First-principles data

compound  space group  system  functional  remark  electron affinity (EA) [eV]  experimental value
orthorhombic In2GaNAs2(100) surface  Imm2, No. 44  5.9-Å-thick slab  DFT-PBE  -  4.2  -
monoclinic GeSiN2O(010) surface  Cm, No. 8  7.5-Å-thick slab  DFT-PBE  -  5.0  -
Sn2SeTe  C2/m  sheet, 1 layer  rev-vdW-DF2  -  3.6  -
Sr2HfZrO6  I4/m  (100) surface, 5.8 Å film  DFT-PBE  -  1.7  -
monoclinic titanium orthosilicate(001) surface  P21, No. 4  4.8-Å-thick slab  DFT-HSE06  -  4.9  -
ScInN2  R-3m  (10-10) surface, 3.7 Å film  DFT-PBEsol  -  4.0  -
tetragonal LaBiO2I2  P4mm, No. 99  atomically thin sheet, 3 monolayers  HSE06@PBE  doubtful  5.4  -
ordered Sb2Se1.5S1.5  -  atomically thin sheet  RPBE  -  4.2  -
trigonal copper monoiodide  P3m1, No. 156  atomically thin sheet, 1-layer-thick film  PBEsol+D3(BJ)  -  2.2  CuI (F-43m): electron affinity 3 eV
Sc4SeTe4S  -  sheet  DFT-PBE  -  4.8  -
tin(IV) oxide  -  (100)-oriented film, film thickness ~11 Å  PBE+D3  -  6.6  -
wurtzite zinc monoxide(10-10) surface  -  14.2-Å-thick slab  PBE+D4  -  5.0  electron affinity 4.6 eV (single crystal, (10-10) face, sputtered and annealed, extrapolated to time zero after annealing, ARUPS)
low cristobalite (silicon(IV) oxide)  -  (001) facet, 7.0-Å-thick slab  DFT-PBEsol  -  4.5  SiO2 (amorphous): electron affinity 0.9 eV (300 K, approximate)
α-lithium metagallate(11-20) surface  R-3m, No. 166  8.7-Å-thick slab  DFT-PBEsol  -  3.4  -
rhombohedral ordered CdSe0.5Te0.5(11-20) surface  R3m, No. 160  6.8-Å-thick slab  optB88-vdW  -  4.0  -
trigonal BaMg2Sb2(10-11) surface  P-3m1, No. 164  14.9-Å-thick slab  DFT-PBE  -  3.8  -